According to GGA-PBEsol, Sc substituting for Ti in Ti4As3 in I-43d (sublattice concentration 1/16) has an electronic density of states near the Fermi level (within about 0.4 eV) of 0.752 states/eV per atom.
According to OFR2, Ge substituting for C in Si5C in Cmc21 (sublattice concentration 1/6) has an electronic density of states near the Fermi level (within about 0.4 eV) of 0.059 states/eV per atom.
According to r2SCAN+rVV10+SOC, Hf substituting for Al in CsCl-type nickel monoaluminide (6.25% Hf doping) has an electronic density of states near the Fermi level (within about 0.4 eV) of 0.425 states/eV per atom.
According to HSE, a neutral vacant Te site in MoCu3Te4 in P-43m (supercell of 32 atoms) has an electronic density of states near the Fermi level (within about 0.4 eV) of 0.468 states/eV per atom.
At the rVV10 level, neutral Li at an interstitial site in Hf2ZrNb2S10 in P3m1 (supercell of 45 atoms) shows an electronic density of states near the Fermi level (within about 0.4 eV) of 0.397 states/eV per atom.
According to AM05, Cu substituting for Ir (site 3 of 3) in Ca2Ir5B4 in Fmmm (sublattice concentration 1/15) has an electronic density of states near the Fermi level (within about 0.4 eV) of 0.230 states/eV per atom.
At the r2SCAN+rVV10 level, La4Pt3Ni in Pmm2 shows an electronic density of states near the Fermi level (within about 0.4 eV) of 0.722 states/eV per atom.
According to HSE, a neutral In-on-As antisite in In3AlN3As in Pm (supercell of 32 atoms) has an electronic density of states near the Fermi level (within about 0.4 eV) of 0.032 states/eV per atom.
According to WC, LaAgAl4Ge2 in R-3m has an electronic density of states near the Fermi level (within about 0.4 eV) of 0.265 states/eV per atom.
According to r2SCAN+rVV10, Zr3PtPd2Al3 in P31m has an electronic density of states near the Fermi level (within about 0.4 eV) of 0.636 states/eV per atom.
At the LDA level, TiWNiCu in P4mm shows an electronic density of states near the Fermi level (within about 0.4 eV) of 0.955 states/eV per atom and a max. atomic spin moment m_s of 0.000 Bohr magnetons.
According to HSE, Si substituting for Sn in IrSn in P-3m1 (1 in 18) has an electronic density of states near the Fermi level (within about 0.4 eV) of 0.284 states/eV per atom.